Computed values

Compound; Space group; Method; Calculated smallest direct gap [eV]
Mg2RuH6; Fm-3m; rSCAN; 3.487